DFT results

1. MoSe2, free-standing 2D crystal, bilayer, 180° twist, Se above a hollow site: LDA ionization energy 5.38 eV
2. InGaO2, free-standing 2D crystal, bilayer, 180° twist, O above a hollow site: PBE+D3(BJ) (remark: doubtful) ionization energy 7.34 eV
3. Tl2O, free-standing 2D crystal, two monolayers stacked with a 180° twist, thallium above thallium: r²SCAN ionization energy 4.83 eV
4. SrPbPI, free-standing 2D crystal: rev-vdW-DF2 (remark: doubtful) ionization energy 6.28 eV
5. TiS2, free-standing 2D crystal, 180°-twisted bilayer, S-on-Ti stacking: vdW-DF2 ionization energy 6.16 eV
6. Al2TeSe, sheet, two layers, turned 180°, Se over Te: HSE06@PBE (remark: doubtful) ionization energy 5.39 eV
7. MoTe2, free-standing 2D crystal, 180°-twisted bilayer, Te-on-Mo stacking: LDA ionization energy 4.94 eV
8. Bi2Te2Se, free-standing 2D crystal: PBE+D3 ionization energy 5.44 eV
9. HfS2, free-standing 2D crystal, two monolayers stacked with a 180° twist, sulfur above sulfur: LDA ionization energy 6.38 eV
10. ScGaS3, free-standing 2D crystal: LDA (remark: doubtful) ionization energy 5.21 eV
11. InGaS2, free-standing 2D crystal, parallel-stacked bilayer with S in the hollow position: r²SCAN (remark: doubtful) ionization energy 6.64 eV
12. ZrS2, free-standing 2D crystal, two monolayers stacked with a 180° twist, sulfur above sulfur: rSCAN ionization energy 6.75 eV
13. WSeTe, sheet: PBE+D3(BJ) (remark: doubtful) ionization energy 5.25 eV
14. InSe, free-standing 2D crystal, bilayer, 180° twist, Se above a hollow site: PBE+D3(BJ) ionization energy 5.60 eV
15. BiSbSeTe2, free-standing 2D crystal, 180°-twisted bilayer, Te-on-Se stacking: r2SCAN+rVV10 (remark: doubtful) ionization energy 4.92 eV
16. WTe2, free-standing 2D crystal, bilayer, parallel stacking, Te over Te: TPSS ionization energy 4.72 eV
17. ScSbTe3, free-standing 2D crystal, bilayer, parallel stacking, Te over Sb: LDA (remark: doubtful) ionization energy 3.60 eV
18. SnS2, free-standing 2D crystal, bilayer, parallel stacking, S over Sn: LDA ionization energy 6.90 eV
19. GaS, free-standing 2D crystal, 180°-twisted bilayer, S-on-Ga stacking: r2SCAN+D3(BJ) ionization energy 6.26 eV
20. WS2, sheet, two layers, parallel, S over S: PBE+D3(BJ) ionization energy 5.49 eV
21. Ga2TeSe, free-standing 2D crystal, bilayer, 180° twist, Se above a hollow site: PBE+D3 (remark: doubtful) ionization energy 4.65 eV
22. Ga2SeS, free-standing 2D crystal, 180°-twisted bilayer, S-on-Se stacking: rSCAN (remark: doubtful) ionization energy 5.88 eV
23. BiSbSTe2, free-standing 2D crystal, bilayer, parallel stacking, Te over S: PBE+D3(BJ) (remark: doubtful) ionization energy 5.94 eV
24. GaTe, free-standing 2D crystal, bilayer, 180° twist, Te above a hollow site: PBE+D3(BJ) ionization energy 4.81 eV